dissociation of adsorbed IrF<sub>6</sub> into adsorbed IrF<sub>5</sub> and F on NH-precovered Ir(211) (7.3 NH per nm²), lateral cell area: 1.09 nm²
functional: harmonic transition-state theory on RPBE//rev-vdW-DF2
remark: includes a transfer of charge that depends on the cell, and is probably overstated; the layer rearranges into a higher form than its reference, and a lower one may exist; may be too fast, as any rise to the separated fragments isn't counted
log₁₀ of the forward rate constant k<sub>f</sub> (s⁻¹) at 200 °C: -4.4
log₁₀ of the forward rate constant k<sub>f</sub> (s⁻¹) at 300 °C: -1.6
log₁₀ of the forward rate constant k<sub>f</sub> (s⁻¹) at 400 °C: 0.4

reaction Rh(CH2CHCHCH2)(Cp)* → Rh(Cp)* + CH2CHCHCH2* on Rh(100)
functional: harmonic transition-state theory on optB88-vdW//rev-vdW-DF2
remark: the same calculation in rev-vdW-DF2 missed its lab check on barriers; an adsorbate's ring lies on the surface, and has nearly left its metal; it probably has a faster way to split
log₁₀ of the forward rate constant k<sub>f</sub> (s⁻¹) at 200 °C: 6.0
log₁₀ of the forward rate constant k<sub>f</sub> (s⁻¹) at 300 °C: 7.2
log₁₀ of the forward rate constant k<sub>f</sub> (s⁻¹) at 400 °C: 8.1